With PBEsol+D3(BJ), we obtain for Sb substituting for Se in Cd₃S₂Se [Fdd2, No. 43] (1 in 4) (remark: doubtful: it includes the strain energy of another functional's geometry) a substitution energy of 2.48 eV. With MACE-MPA-0 (machine-learned potential), we obtain for In₂SbTe [P4/mmm, No. 123] a formation energy per atom of -0.18 eV per atom. Calculations on Pt substituting for Au (site 3 of 3) in intermetallic Sc₃NiAu₂ [P3̄m1, No. 164] (8.33% Pt) with r²SCAN yield an a of 4.668 Å, a c-axis lattice parameter of 11.55 Å, an average bond length at the dopant site (14 nearest neighbors) of 3.035 Å and a lattice volume change on a per-atom basis of -0.492 %. With PBEsol, we obtain for the (0001) surface of NbCo3 [R-3m] (20.5 Å film) an average DOS within approximately ±0.2 eV of the Fermi level of 0.943 states/eV per atom, a spin polarization near the Fermi level of -22.74 % and a highest spin magnetic moment among all atomic sites of 1.105 μ_B. With r²SCAN, we obtain for the (010) surface of Ag5Cu [Cm] (4.2 Å film) a specific surface energy of 1.10 J/m2. With PET-OMat-S (machine-learned potential), we obtain for Zr substituting for Ti in TiNi2Cu [Pmmn] (1 in 8) a substitution energy of 0.15 eV. With TPSS, we obtain for a neutral Ge vacancy in SiGe [P4₁22, No. 91] (64-atom cell) a calculated E_LUMO − E_HOMO of 0.000 eV. With PBEsol, we obtain for a neutral In vacancy in intermetallic Mg₇In [C2/m, No. 12] (32-atom cell) an average DOS within approximately ±0.4 eV of the Fermi level of 0.441 states/eV per atom. Calculations on Co substituting for Te in gamma-tellurium dioxide (1 in 8) with r²SCAN yield a calculated E_LUMO − E_HOMO of 0.855 eV. With HSE12s, we obtain for intermetallic Au₆Ag₅Sn [C2/m, No. 12] a calculated energy gap of 0.00 eV. With r²SCAN, we obtain for Te substituting for As in CaMn₂As₂ (calcium manganese arsenide) [P3̄m1, No. 164] (1 in 12) (remark: doubtful: the smearing may have much effect on the result) a M_tot per cell of 0.120 μ_B. Calculations on CaHfAg₂Sb₄ (calcium hafnium silver antimonide) [P4mm, No. 99] with PBEsol yield an a of 4.252 Å and a c-axis lattice parameter of 10.12 Å. Calculations on intermetallic Pd₅CuSn₂ [Pbam, No. 55] with HSE06 yield an average DOS within approximately ±0.4 eV of the Fermi level of 0.306 states/eV per atom. Calculations on intermetallic CrMn₂Ni(110) surface [P4/mmm, No. 123] (4.1 Å film) with PBEsol (remark: doubtful) yield a vacuum work function of 4.73 eV. Calculations on MnAgIn2Se4 [I-42m] with r²SCAN+rVV10 yield an average DOS within approximately ±0.4 eV of the Fermi level of 0.305 states/eV per atom, a spin polarization near the Fermi level of -29.19 % and a highest spin magnetic moment among all atomic sites of 4.343 μ_B. Calculations on a two-dimensional crystal of WMo₃ReS₁₀ (tungsten molybdenum rhenium sulfide) [Cm, No. 8] (2 layers) with HSE06+D3(BJ) yield a vacuum work function of 4.24 eV. Calculations on In₂AlGa₃Te₅Se [Cm, No. 8] with MS-B86bl yield a harmonic average of the effective mass of holes over crystal directions of 0.425 m_e. Calculations on intermetallic MgPt₂In(100) surface [I4/mmm, No. 139] (6.2 Å film) with r²SCAN+rVV10 yield a calculated energy gap of 0.00 eV. Calculations on Pb₂CdSe₂Te(112̄0) surface [P3̄m1, No. 164] (8.6 Å film) with HSE06 yield a specific surface energy of 0.16 J/m2. With PBEsol, we obtain for the (101) surface of InGa2Sn [P4/nmm] (4.1 Å film) a specific surface energy of 0.46 J/m2. With TM, we obtain for AlGeP(112̄0) surface [P3m1, No. 156] (3.9 Å film) (remark: doubtful: it includes the strain energy of another functional's geometry) a specific surface energy of 0.88 J/m2. Calculations on a (110) slab of Hf₂Zr₂TiN₅ (hafnium zirconium titanium nitride) [I4mm, No. 107] (9.0 Å film) with PBEsol yield a specific surface energy of 1.61 J/m2. Calculations on intermetallic La₆Ir₂PtNi [R3, No. 146] with rev-vdW-DF2 yield an average DOS within approximately ±0.4 eV of the Fermi level of 0.742 states/eV per atom. Calculations on the (100) surface of YbGa2Al2 [I4/mmm] (8.3 Å film) with r²SCAN yield a vacuum work function of 4.24 eV. With PBEsol, we obtain for CrWTiHf₂N₅ [Imm2, No. 44] a formation energy per atom of -1.31 eV per atom. With PBEsol, we obtain for BaCoS2O8 [C2/m] a magnetic moment per atom of 0.25 μ_B/atom. Calculations on a neutral Ni vacancy (5-fold site) in HfTiNi2Si8 [P1] (36-atom cell, from the pure elements) with HSE06 (remark: doubtful: it includes the strain energy of another functional's geometry) yield a defect formation enthalpy ΔHf of 1.47 eV. With r²SCAN, we obtain for LaYTa₂O₈ (lanthanum yttrium tantalum oxide) [C2, No. 5] a bulk modulus K of 151 GPa. Calculations on Se substituting for Te (next to 1 Ag, 1 In and 2 Mn) in AgMnInTe₃ (silver manganese indium telluride) [P1, No. 1] (1 in 18) with LDA yield a M_tot per cell of 0.000 μ_B and a highest spin magnetic moment among all atomic sites of 4.588 μ_B. With PET-OMAD-S (machine-learned potential), we obtain for intermetallic CaGaAl₂(001) surface [Pnma, No. 62] (16.9 Å film) a specific surface energy of 0.81 J/m2. With rev-vdW-DF2, we obtain for As substituting for Ge in La₄GeTe₃ [Cmmm, No. 65] (1 in 4) an average DOS within approximately ±0.4 eV of the Fermi level of 0.435 states/eV per atom. Calculations on C substituting for Si in Ge₅Si [P2/m, No. 10] (1 in 8) with r²SCAN yield an a of 6.838 Å, a lattice parameter b of 3.950 Å, a c-axis lattice parameter of 9.685 Å, an average bond length at the dopant site (4 nearest neighbors) of 2.100 Å and a lattice volume change on a per-atom basis of -2.157 %.